Calculated properties

binary-encounter-Bethe (BEB) theory on G0W0 levels//ωB97X-D3(BJ) predicts that gaseous ZrMeF3 (name: trifluoro(methyl)zirconium) (remark: not checked against measurements) has an electron-impact ionization rate coefficient (Maxwellian electrons, kT = 2 eV) of 1e-16 m³/s, an electron-impact ionization rate coefficient (Maxwellian electrons, kT = 3 eV) of 1.1e-15 m³/s, an electron-impact ionization rate coefficient (Maxwellian electrons, kT = 5 eV) of 9e-15 m³/s and an electron-impact ionization rate coefficient (Maxwellian electrons, kT = 10 eV) of 5.7e-14 m³/s.
binary-encounter-Bethe (BEB) theory on G0W0 levels//ωB97X-D3(BJ) predicts that gaseous Mo(NH2)4 (name: tetraamidomolybdenum) (remark: not checked against measurements) has an electron-impact ionization rate coefficient (Maxwellian electrons, kT = 2 eV) of 2e-15 m³/s, an electron-impact ionization rate coefficient (Maxwellian electrons, kT = 3 eV) of 9.4e-15 m³/s, an electron-impact ionization rate coefficient (Maxwellian electrons, kT = 5 eV) of 4.1e-14 m³/s and an electron-impact ionization rate coefficient (Maxwellian electrons, kT = 10 eV) of 1.6e-13 m³/s.
binary-encounter-Bethe (BEB) theory on Hartree-Fock orbitals with an ωB97M-V threshold gives gaseous SbMe2(OiPr) (name: isopropoxodimethylantimony) (remark: not checked against measurements) an electron-impact ionization rate coefficient (Maxwellian electrons, kT = 2 eV) of 5.8e-16 m³/s, an electron-impact ionization rate coefficient (Maxwellian electrons, kT = 3 eV) of 4.1e-15 m³/s, an electron-impact ionization rate coefficient (Maxwellian electrons, kT = 5 eV) of 2.6e-14 m³/s and an electron-impact ionization rate coefficient (Maxwellian electrons, kT = 10 eV) of 1.3e-13 m³/s.
binary-encounter-Bethe (BEB) theory on G0W0 levels//ωB97X-D3(BJ) predicts that gaseous InCl2(NiPr2) (name: dichloro(diisopropylamido)indium) (remark: not checked against measurements) has an electron-impact ionization rate coefficient (Maxwellian electrons, kT = 2 eV) of 6.8e-16 m³/s, an electron-impact ionization rate coefficient (Maxwellian electrons, kT = 3 eV) of 5.7e-15 m³/s, an electron-impact ionization rate coefficient (Maxwellian electrons, kT = 5 eV) of 3.9e-14 m³/s and an electron-impact ionization rate coefficient (Maxwellian electrons, kT = 10 eV) of 2.1e-13 m³/s.
binary-encounter-Bethe (BEB) theory on G0W0 levels//ωB97X-D3(BJ) gives gaseous TiCpF (name: (cyclopentadienyl)fluorotitanium) (remark: not checked against measurements) an electron-impact ionization rate coefficient (Maxwellian electrons, kT = 2 eV) of 8.6e-16 m³/s, an electron-impact ionization rate coefficient (Maxwellian electrons, kT = 3 eV) of 5e-15 m³/s, an electron-impact ionization rate coefficient (Maxwellian electrons, kT = 5 eV) of 2.6e-14 m³/s and an electron-impact ionization rate coefficient (Maxwellian electrons, kT = 10 eV) of 1.2e-13 m³/s.
binary-encounter-Bethe (BEB) theory on G0W0 levels//ωB97X-D3(BJ) predicts that gaseous W(CO)5(NCMe) (name: (acetonitrile)pentacarbonyltungsten) (remark: not checked against measurements) has an electron-impact ionization rate coefficient (Maxwellian electrons, kT = 2 eV) of 1.9e-15 m³/s, an electron-impact ionization rate coefficient (Maxwellian electrons, kT = 3 eV) of 9.5e-15 m³/s, an electron-impact ionization rate coefficient (Maxwellian electrons, kT = 5 eV) of 4.5e-14 m³/s and an electron-impact ionization rate coefficient (Maxwellian electrons, kT = 10 eV) of 2e-13 m³/s.
binary-encounter-Bethe (BEB) theory on G0W0 levels//ωB97X-D3(BJ) predicts that gaseous P(NEtMe)2(OH) (name: bis(ethylmethylamino)(hydroxy)phosphine) (remark: not checked against measurements) has an electron-impact ionization rate coefficient (Maxwellian electrons, kT = 2 eV) of 9.1e-16 m³/s, an electron-impact ionization rate coefficient (Maxwellian electrons, kT = 3 eV) of 6.4e-15 m³/s, an electron-impact ionization rate coefficient (Maxwellian electrons, kT = 5 eV) of 3.9e-14 m³/s and an electron-impact ionization rate coefficient (Maxwellian electrons, kT = 10 eV) of 2e-13 m³/s.
binary-encounter-Bethe (BEB) theory on G0W0 levels//ωB97X-D3(BJ) predicts that gaseous AuCl(PMe3) (name: chloro(trimethylphosphine)gold) (remark: not checked against measurements) has an electron-impact ionization rate coefficient (Maxwellian electrons, kT = 2 eV) of 8.3e-16 m³/s, an electron-impact ionization rate coefficient (Maxwellian electrons, kT = 3 eV) of 6.1e-15 m³/s, an electron-impact ionization rate coefficient (Maxwellian electrons, kT = 5 eV) of 3.6e-14 m³/s and an electron-impact ionization rate coefficient (Maxwellian electrons, kT = 10 eV) of 1.8e-13 m³/s.
binary-encounter-Bethe (BEB) theory on G0W0 levels//ωB97X-D3(BJ) gives gaseous InCl(OH)2 (name: chlorodihydroxoindium) (remark: not checked against measurements) an electron-impact ionization rate coefficient (Maxwellian electrons, kT = 2 eV) of 1.6e-16 m³/s, an electron-impact ionization rate coefficient (Maxwellian electrons, kT = 3 eV) of 1.7e-15 m³/s, an electron-impact ionization rate coefficient (Maxwellian electrons, kT = 5 eV) of 1.2e-14 m³/s and an electron-impact ionization rate coefficient (Maxwellian electrons, kT = 10 eV) of 7e-14 m³/s.
binary-encounter-Bethe (BEB) theory on G0W0 levels//ωB97X-D3(BJ) gives gaseous MoCp(OMe)2 (name: (cyclopentadienyl)dimethoxomolybdenum) (remark: not checked against measurements) an electron-impact ionization rate coefficient (Maxwellian electrons, kT = 2 eV) of 2.3e-15 m³/s, an electron-impact ionization rate coefficient (Maxwellian electrons, kT = 3 eV) of 1.1e-14 m³/s, an electron-impact ionization rate coefficient (Maxwellian electrons, kT = 5 eV) of 5.2e-14 m³/s and an electron-impact ionization rate coefficient (Maxwellian electrons, kT = 10 eV) of 2.2e-13 m³/s.
binary-encounter-Bethe (BEB) theory on G0W0 levels//ωB97X-D3(BJ) gives gaseous SMe (name: methanethiyl radical) (remark: not checked against measurements) an electron-impact ionization rate coefficient (Maxwellian electrons, kT = 2 eV) of 2.6e-16 m³/s, an electron-impact ionization rate coefficient (Maxwellian electrons, kT = 3 eV) of 1.9e-15 m³/s, an electron-impact ionization rate coefficient (Maxwellian electrons, kT = 5 eV) of 1.1e-14 m³/s and an electron-impact ionization rate coefficient (Maxwellian electrons, kT = 10 eV) of 5.5e-14 m³/s.
binary-encounter-Bethe (BEB) theory on G0W0 levels//ωB97X-D3(BJ) predicts that gaseous ReF2 (name: rhenium difluoride) (remark: not checked against measurements) has an electron-impact ionization rate coefficient (Maxwellian electrons, kT = 2 eV) of 1.6e-16 m³/s, an electron-impact ionization rate coefficient (Maxwellian electrons, kT = 3 eV) of 1.4e-15 m³/s, an electron-impact ionization rate coefficient (Maxwellian electrons, kT = 5 eV) of 9.4e-15 m³/s and an electron-impact ionization rate coefficient (Maxwellian electrons, kT = 10 eV) of 5.1e-14 m³/s.
binary-encounter-Bethe (BEB) theory on G0W0 levels//ωB97X-D3(BJ) predicts that gaseous ZnEt2(SMe2) (name: (dimethyl sulfide)diethylzinc) (remark: not checked against measurements) has an electron-impact ionization rate coefficient (Maxwellian electrons, kT = 2 eV) of 8.8e-16 m³/s, an electron-impact ionization rate coefficient (Maxwellian electrons, kT = 3 eV) of 6.2e-15 m³/s, an electron-impact ionization rate coefficient (Maxwellian electrons, kT = 5 eV) of 3.7e-14 m³/s and an electron-impact ionization rate coefficient (Maxwellian electrons, kT = 10 eV) of 1.8e-13 m³/s.
binary-encounter-Bethe (BEB) theory on G0W0 levels//ωB97X-D3(BJ) predicts that gaseous RhCp2 (name: bis(cyclopentadienyl)rhodium) (remark: not checked against measurements) has an electron-impact ionization rate coefficient (Maxwellian electrons, kT = 2 eV) of 2.9e-15 m³/s, an electron-impact ionization rate coefficient (Maxwellian electrons, kT = 3 eV) of 1.4e-14 m³/s, an electron-impact ionization rate coefficient (Maxwellian electrons, kT = 5 eV) of 6.4e-14 m³/s and an electron-impact ionization rate coefficient (Maxwellian electrons, kT = 10 eV) of 2.7e-13 m³/s.
binary-encounter-Bethe (BEB) theory on G0W0 levels//ωB97X-D3(BJ) predicts that gaseous SiH(NCO) (name: hydrido(isocyanato)silicon) (remark: not checked against measurements) has an electron-impact ionization rate coefficient (Maxwellian electrons, kT = 2 eV) of 2.8e-16 m³/s, an electron-impact ionization rate coefficient (Maxwellian electrons, kT = 3 eV) of 2e-15 m³/s, an electron-impact ionization rate coefficient (Maxwellian electrons, kT = 5 eV) of 1.2e-14 m³/s and an electron-impact ionization rate coefficient (Maxwellian electrons, kT = 10 eV) of 6e-14 m³/s.
binary-encounter-Bethe (BEB) theory on G0W0 levels//ωB97X-D3(BJ) predicts that gaseous V(NEtMe) (name: (ethylmethylamido)vanadium) (remark: not checked against measurements) has an electron-impact ionization rate coefficient (Maxwellian electrons, kT = 2 eV) of 1.7e-15 m³/s, an electron-impact ionization rate coefficient (Maxwellian electrons, kT = 3 eV) of 8.1e-15 m³/s, an electron-impact ionization rate coefficient (Maxwellian electrons, kT = 5 eV) of 3.6e-14 m³/s and an electron-impact ionization rate coefficient (Maxwellian electrons, kT = 10 eV) of 1.4e-13 m³/s.